## Ga$_{3}$Cu$_{5}$Sc$_{2}$(151) surface (Cmc2$_{1}$, No. 36)
r²SCAN results
surface energy: 1.50 J/m²

## Er$_{4}$NaGe$_{4}$(120) surface (Pnma, No. 62)
r²SCAN results
surface energy: 1.15 J/m²

## Zr$_{3}$MgLa$_{2}$Ba$_{2}$O$_{12}$(001) surface (P1, No. 1)
r²SCAN results
surface energy: 1.17 J/m²

## RuMgLaBaO$_{6}$(112) surface (Cm, No. 8)
r²SCAN results
surface energy: 1.29 J/m²